Compound & Symmetry & Theory & Result \\
\hline
rhombohedral CdRhF$_6$ & R$\bar{3}$ & r2SCAN & calculated density 4.99 g/cm³; ΔE vs. competing phases -38 meV per atom; cohesive energy of the solid 3.48 eV/atom \\
hexagonal LiPrSn & P6$_3$mc & r2SCAN & calculated density 5.69 g/cm³; ΔE vs. competing phases -70 meV per atom; DOS(E$_F$) 0.16 per eV per atom \\
tetragonal MgMnFeF$_6$ & P$\bar{4}$2$_1$m & r²SCAN+U & calculated density 3.81 g/cm³; ΔE vs. competing phases 8 meV per atom \\
YAgSe2 & P212121 & HSE06 & computed bandgap energy 2.0 eV \\